DFT results

At the r2SCAN+U level, Mg2Cr2O7 (space group P-1) shows a volume of 11.9 Å³/atom.
According to DFT (r2SCAN), PtSrGe2 (space group Cmcm, orthorhombic) has a volume of 21.7 Å³/atom.
At the DFT (r2SCAN) level, AgRuO4 (space group I-4) shows a volume of 16.3 Å³/atom.
According to DFT (r2SCAN), TaIrCsO6 (space group Imma, orthorhombic) has a volume of 15.4 Å³/atom.
According to DFT (r2SCAN), Zn2Y3Ca (space group P4/mmm, tetragonal) has a volume of 27.5 Å³/atom.
According to DFT (r2SCAN), WMgB4 (space group Immm, orthorhombic) has a volume of 8.8 Å³/atom.
According to DFT (r2SCAN), Pd5LaCaP2 (space group P4/mmm, tetragonal) has a volume of 17.3 Å³/atom.
At the DFT (r2SCAN) level, NpBa3P2N6 (space group P-3m1, trigonal) shows a volume of 17.5 Å³/atom.
At the DFT (r2SCAN) level, Co2La4Sr (space group P-1, triclinic) shows a volume of 34.4 Å³/atom.
According to DFT (r2SCAN), La2GaAl7 (space group P4mm) has a volume of 20.9 Å³/atom.
According to DFT (r2SCAN), Ba2Pd6ZnB (space group R-3m) has a volume of 19.5 Å³/atom.
According to DFT (r2SCAN), Cu2LiO3 (space group Pmmn, orthorhombic) has a volume of 9.6 Å³/atom.
At the r2SCAN+rVV10 level, TbRbTe2 (space group R-3m, rhombohedral) shows a volume of 36.9 Å³/atom.
At the DFT (r2SCAN) level, NbRh2Pd (space group P4/mmm) shows a volume of 14.7 Å³/atom.
At the DFT (r2SCAN) level, Cu9Mg2Ce (space group P6_3/mmc, hexagonal) shows a volume of 14.5 Å³/atom.
According to DFT (r2SCAN), Rb2CaPbF6 (space group Fm-3m) has a volume of 19.8 Å³/atom.
At the r2SCAN+rVV10 level, HfCdK2Te4 (space group P2/m, monoclinic) shows a volume of 32.7 Å³/atom.
At the DFT (r2SCAN) level, Fe4LaCsP4 (space group P4/mmm, tetragonal) shows a volume of 19.3 Å³/atom.
According to DFT (r2SCAN), Zr5CuAl2 (space group Pbam) has a volume of 19.9 Å³/atom.
At the r2SCAN+U level, RhCoSrO6 (space group P1, triclinic) shows a volume of 13.0 Å³/atom.
At the DFT (r2SCAN) level, Ca2Ni3Ga2 (space group C2/m) shows a volume of 17.9 Å³/atom.
According to DFT (r2SCAN), Ni3V2Si (space group R-3m, rhombohedral) has a volume of 11.8 Å³/atom.
At the r2SCAN+rVV10 level, Bi2SnIn (space group Fm-3m, cubic) shows a volume of 28.7 Å³/atom.
According to DFT (r2SCAN), FeWP8 (space group P-31c, trigonal) has a volume of 14.4 Å³/atom.
According to r2SCAN+rVV10, Rb2Pu2TiSe6 (space group C2/m) has a volume of 31.4 Å³/atom.
At the r2SCAN+U level, FeCo4La3Sr2O15 (space group R3m, rhombohedral) shows a volume of 11.3 Å³/atom.
According to r2SCAN+U, Sn2PuRbBr8 (space group P-1, triclinic) has a volume of 38.6 Å³/atom.
At the DFT (r2SCAN) level, Al3Mg9Ca (space group C2/m, monoclinic) shows a volume of 22.1 Å³/atom.
According to r2SCAN+rVV10, ScK3Te3 (space group C2/m, monoclinic) has a volume of 40.9 Å³/atom.
According to r2SCAN+U, Na5MoO5 (space group C2/m) has a volume of 12.7 Å³/atom.
According to r2SCAN+rVV10, PtFr3H5 (space group P4/mbm, tetragonal) has a volume of 23.3 Å³/atom.
According to r2SCAN+rVV10, MoTa3SeS7 (space group R3m, rhombohedral) has a volume of 19.5 Å³/atom.